formula & space group & case & method & remark & result \\
\hline
cubic HfRh & Pm$\bar{3}$m, #221 & single silicon impurity atom & r²SCAN & it replaces Rh; with a chemical potential of -1.53 eV for the replaced atom & solution enthalpy referenced to the pure solute element -0.29 eV \\
orthorhombic gallium orthovanadate (GaVO$_{4}$) & Cmcm, #63 & (011) slab, outermost layer 3 O, subsurface O, from the bulk band edges & HSE06 & - & electron affinity 4.71 eV \\
orthorhombic NbVP & Pnma, #62 & (100) slab, outermost layer P, subsurface V & r²SCAN & - & surface energy 2.39 J/m² \\
orthorhombic Ba$_{3}$Sc(CO$_{3}$)F$_{7}$ & Cmcm, #63 & V$_{\mathrm{F}}$ defect, site 16h at 0.12 0.24 0.5 & r²SCAN with HSE06 band edges & - & (+/0) defect level above the top of the valence band 5.77 eV; (+/0) defect level below the bottom of the conduction band 1.38 eV; (0/-) defect level above the top of the valence band 6.52 eV; (0/-) defect level below the bottom of the conduction band 0.63 eV \\